[r²SCAN] a-InGaZnO₄ (low density, 5.53 g/cc), Zn atom (bonded to 4 O; 3.59 Å from the defect) at an O vacancy (charge 0; the missing O was bonded to 3 In and 1 Zn; nearest metals In at 1.7 Å, Zn at 2.0 Å, In at 2.5 Å, In at 2.9 Å and In at 2.9 Å) (remark: not checked against measurements; a learned potential made the glass; with the core hole its sign may differ): Zn 1s binding energy shift without final-state effects, relative to the Zn average in the defect-free film = -0.29 eV, defect-induced initial-state shift in the Zn 1s binding energy of the same atom = -0.23 eV